Simulation summary

K2 Pd2 Se4 U1 (No. 12), T = 300 K by r2SCAN+rVV10 → frequency below which heat is carried in 100 nm grains (50%) 36 cm-1, frequency below which heat is carried in 100 nm grains (90%) 105 cm-1
scandium oxysulfide (No. 164), T = 300 K by r2SCAN → frequency below which heat is carried in 100 nm grains (50%) 158 cm-1, frequency below which heat is carried in 100 nm grains (90%) 298 cm-1